Calculated properties

HCOOH* dissociation to COOH* + H* on C6H6/Mo(321) with 1.2 C6H6 species/nm², 1.67 nm² cell; optB88-vdW//rev-vdW-DF2 (remark: not checked against measurements); reaction energy (each species adsorbed separately) -0.62 eV
the reaction Co(tmeda)Cl* + AlH3Cl* → CoH(tmeda)Cl* + AlH2Cl* on Al/Co-terminated CoAl(110), tmeda: tetramethylethylenediamine; r²SCAN+rVV10//rev-vdW-DF2 (remark: this method puts whole depositions too far uphill; the energy of spin polarization is rev-vdW-DF2's; the program warned about an electronic state; the slab's lower magnetic state isn't used); reaction energy (each species adsorbed separately) -0.94 eV
ZnSnO3 glass, reaction Zn-O + NH3 → Zn-NH2 + H-O of one molecule with one Zn-O bond, mean over 3 typical bonds; PBE0-D3(BJ) on r²SCAN+rVV10 geometries (remark: the same calculation in r2SCAN+rVV10 missed its lab check on reaction energies; a learned potential made the glass; the search is unsure in glasses with a metal; at some sites it includes a lasting rearrangement of the glass; at some sites the energy may include a settling of the glass); reaction energy (from the free gas and the empty glass, negative if favourable) 1.03 eV
H-terminated Ge(110) except at the reaction site, reaction CH3* + H* → CH4(g) (recombinative desorption) at two top atoms that face each other across a trough (Ge-CH3 and Ge-H), 1.36 nm² cell; r²SCAN+rVV10 (remark: not checked against measurements; a state with two lone dangling bonds may have a lower, spin-polarized form); reaction energy (to the separated products) 1.25 eV; reaction energy (to the adsorbed products, before desorption) 1.15 eV; desorption energy of the gaseous product 0.10 eV